GFN1-xTB (tight binding) gives MoSi₄C₅ in P3m1 (+0.8% strain applied along the [112̄0] axis) a volume of 11.9 Å3/atom.